Simulation summary

Within HSE06 on r²SCAN+rVV10 geometries, AlN (wurtzite), In content 16.7% of cation sites ((0001) layer, -1% biaxial strain, one quasi-random Al40In8N48 structure, lowest polarization-inversion path found with no constraint on the path, 48 formula units) is found to have a computed band gap (at the transition state) of 4.01 eV.

Within HSE06 on r²SCAN+rVV10 geometries, wurtzite AlN with In on 33.3% of the cation sites ((0001) film at +3% biaxial strain, one quasi-random Al32In16N48 cell, lowest unconstrained path found for polarization reversal in 48 formula units) is found to have a computed band gap (at the transition state) of 2.67 eV.